DFT results

Calculations on a single Mo impurity in organosilicate low-k glass (SiCOH) with one methyl group for each three Si (charge 0, mean over cells) with HSE06 on r²SCAN geometries (remark: not checked against measurements; the glass is a bond-switching model; a saddle is unconfirmed; a lower path may be missing) yield an energy barrier to migrate 10 Å from the most stable site of 2.33 eV.
With DD-PBE0 on r²SCAN geometries, we obtain for one excess Cs atom in hydrogenated a-SiCN at 39 at.% H (charge +1, mean over cells) (remark: not checked against measurements; the glass is a bond-switching model) an energy barrier to migrate 10 Å from the most stable site of 1.02 eV.
With DD-PBE0 on r²SCAN geometries, we obtain for one excess Ru atom in hydrogenated a-SiCN at 39 at.% H (charge 0, mean over cells) (remark: not checked against measurements; the glass is a bond-switching model; an electronic state is unsure; a saddle is unconfirmed; a lower path may be missing) an energy barrier to migrate 10 Å from the most stable site of 3.43 eV.
Calculations on an extra Na atom in amorphous Si3N4 (charge +1, mean over cells) with r²SCAN+rVV10 on r²SCAN geometries (remark: not checked against measurements; a learned potential made the glass; the guest binds to a flaw of the glass in some cells; a lower path may be missing) yield an energy barrier to migrate 10 Å from the most stable site of 3.38 eV.
Calculations on an Cu atom inserted into amorphous SiO2 (charge 0, mean over cells) with PBEsol on r²SCAN geometries (remark: not checked against measurements; a learned potential made the glass) yield an energy barrier to migrate 10 Å from the most stable site of 0.46 eV.
With r²SCAN+rVV10 on r²SCAN geometries, we obtain for an Cu atom inserted into amorphous Si4O5N2 (charge +1, mean over cells) (remark: not checked against measurements; a learned potential made the glass) an energy barrier to migrate 10 Å from the most stable site of 1.81 eV.
With HSE06 on r²SCAN geometries, we obtain for an extra Pb atom in hydrogenated amorphous silicon carbonitride (SiCN:H) with 39% H (charge 0, mean over cells) (remark: not checked against measurements; the glass is a bond-switching model; a lower path may be missing; charge or spin leaves the guest in some cells; an electronic state is unsure) an energy barrier to migrate 10 Å from the most stable site of 3.06 eV.
With DD-PBE0 on r²SCAN geometries, we obtain for an extra Li atom in hydrogenated amorphous silicon carbide (SiC:H) with 42% H (charge +1, mean over cells) (remark: not checked against measurements; the glass is a bond-switching model) an energy barrier to migrate 10 Å from the most stable site of 0.57 eV.